Calculated properties

Compound & Case & Method & Remark & Lower bound on log10 of the ratio of uptake rates, Pt(111) to SiO$_{2}$, at 350 °C & Orders of magnitude by which uptake on Pt(111) is faster than on SiO$_{2}$ at 350 °C, upper limit \\
\hline
bare platinum(111) versus amorphous SiO$_{2}$, OH coverage 4.1 nm⁻² & initial uptake of HfCl4 after the inhibitor bis(dimethylamino)dimethylsilane (100 Pa; a layer with a one-molecule gap in each cell wherever it stays), precursor pressure of 10 Pa & transition-state theory on optB88-vdW//r2SCAN+rVV10 (no better than guessing on published processes) & r2SCAN+rVV10 missed its lab check on sticking probabilities; first steps on ideal surfaces, not a film's selectivity; one patch of a glass that a learned potential made; the limits are for a further step that takes 1 s or no time; the slab has a lower form; this approach missed its lab check on selectivity; uptake on Pt(111) may be too high; uptake on SiO2 may be too high & -1.1 & 1.0 \\